Simulation summary

Calculations on AlRu2Ti [P4/mmm, No. 123] with optB86b-vdW yield a density of states N(E) averaged over approximately EF ± 0.2 eV of 0.615 states/eV per atom and an average Fermi velocity of 3.905 10⁵ m/s.

With PBE+D3(BJ), we obtain for NiPdTe4 [P2/m, No. 10] (applied [010]–[100] shear of +2.25%) a density of states N(E) averaged over approximately EF ± 0.2 eV of 0.483 states/eV per atom, an E_strain of 1.325 meV/atom and a shear stress σs of 0.811 GPa.

Calculations on a 2D form of InSe with PBE (remark: without LO-TO splitting) yield an ω_max(Γ) of 216 cm⁻¹.

As measured, TaC (Fm-3m) has a bulk modulus of 330 GPa (298 K, isothermal). With r²SCAN, we obtain for rock-salt TaC [Fm-3m] an incompressibility of 340 GPa.